DFT results

| Compound | Symmetry | Functional | Calculated G0W0+SOC direct band gap [eV] | Calculated energy difference between the lowest direct and fundamental quasiparticle gaps (G₀W₀ including spin–orbit coupling) [eV] |
|---|---|---|---|---|
| perovskite BaZrS3 | Pnma | G0W0@r2SCAN (with r2SCAN's spin-orbit coupling added) | 2.02 | 0.00 |